* MgAg2Sn (P4/mmm), neutral Sn-on-Ag antisite, 32-atom cell, from the pure elements: optB88-vdW (remark: doubtful: it includes the strain energy of another functional's geometry) formation enthalpy 0.83 eV
* Ti8N3O (C2/m), neutral Ti interstitial, 36-atom cell, from the pure elements: LDA (remark: doubtful: it includes the strain energy of another functional's geometry) formation enthalpy 4.00 eV
* Ni1 Pd12 Sn3 (P4/mmm), V_Pd⁰ (site 1 of 5), 32-atom host supercell, chemical potentials taken from the elemental phases: PET-OMat-S (machine-learned potential) formation enthalpy 1.30 eV
* Cs1 Pd1 Rb1 Se2 (Imm2), O_i⁰, 35-atom host supercell, chemical potentials taken from the elemental phases: MACE-MPA-0 (machine-learned potential) formation enthalpy -1.34 eV
* ordered PtS0.5Te1.5, V_Pt⁰ (next to 1 S and 5 Te) in a sheet, 36-atom host supercell, chemical potentials taken from the elemental phases: PBEsol (remark: doubtful: the cell, or its vacuum, may be too small for this result) formation enthalpy 2.47 eV
* Ga2 In2 Se1 Te3 (P3m1), V_Te⁰ (site 1 of 3), 32-atom host supercell, chemical potentials taken from the elemental phases: r2SCAN+D3(BJ) formation enthalpy 2.03 eV
* Ag6 Au1 In2 (C2/m), V_In⁰, 36-atom host supercell, chemical potentials taken from the elemental phases: r²SCAN formation enthalpy 1.12 eV
* Mg1 O8 Si2 Zn3 (Imm2), V_Zn⁰ (4-fold site), 28-atom host supercell, chemical potentials taken from the elemental phases: r²SCAN formation enthalpy 5.41 eV
* ordered Ge0.5Si0.5O2 (I4_1md), V_O⁰ (next to 2 Ge and 1 Si), 48-atom host supercell, chemical potentials taken from the elemental phases: r2SCAN+rVV10 formation enthalpy 5.53 eV
* Ga1 Ni1 V1 (I4mm), v_Ni⁰, 27-atom host supercell, chemical potentials taken from the elemental phases: HSE06 (remark: doubtful: it includes the strain energy of another functional's geometry) formation enthalpy 1.30 eV
* Cd1 In2 Se4 (I-42m), In_Cd⁰, 28-atom host supercell, chemical potentials taken from the elemental phases: PET-OMat-S (machine-learned potential) formation enthalpy 0.18 eV
* rock-salt ScN, C_i⁰, nitrogen-rich, 32 atoms/cell: PET-MAD-S 1.6 (machine-learned potential) formation enthalpy 5.20 eV